Computed values

a free-standing (111) film of 5 cation layers cut from monoclinic (P21/c) ZrO2, with 4 × (O replaced by 2 F) on each face per 49 Å² cell
functional: r²SCAN+rVV10
remark: not checked against measurements
avg. bond length of surface F (bound to 1 cation): 1.89 Å
mean net atomic charge from Bader analysis for surface fluorine bound to 1 cation: -0.65 e
⟨M–F⟩ bond length of 2-coordinated surface F atoms: 2.16 Å
mean QTAIM charge of surface F with 2 nearest-neighbour cations: -0.75 e
⟨M–F⟩ bond length of 3-coordinated surface F atoms: 2.25 Å
mean QTAIM charge of surface F with 3 nearest-neighbour cations: -0.78 e

a free-standing (011) film of 8 cation layers cut from polar orthorhombic (Pca21) Hf0.5Zr0.5O2, polar axis c, Hf and Zr in alternate planes, with 1 HF taken up on each face per 37 Å² cell
functional: r²SCAN+rVV10
remark: not checked against measurements; it may have no barrier to the lower form; only metastable
mean bond length of F bound to 1 cation (at the polarization's negative face): 1.91 Å
mean Bader charge of F bound to 1 cation (at the polarization's negative face): -0.69 e
average M–O_2c bond length on the negative polar face: 2.02 Å
average Bader charge of O bonded to 2 cations at the negative polar face: -1.26 e
average M–O_3c bond length on the negative polar face: 2.09 Å
average Bader charge of O bonded to 3 cations at the negative polar face: -1.30 e

slab model of the orthorhombic Pca21 HfO2 (011) surface (free-standing, 12 cation layers), P along c, 1 F⁻ adsorbed on the P+ surface and 1 F substituting for O on the P− surface per 37 Å²
functional: r²SCAN+rVV10
remark: not checked against measurements
mean bond length of F bound to 1 cation (at the polarization's positive face): 1.90 Å
mean Bader charge of F bound to 1 cation (at the polarization's positive face): -0.69 e
average M–O_2c bond length on the positive polar face: 1.97 Å
mean Bader charge of 2-coordinate oxygen at the positively polarised face: -1.25 e
average M–O_3c bond length on the positive polar face: 2.09 Å
mean Bader charge of 3-coordinate oxygen at the positively polarised face: -1.29 e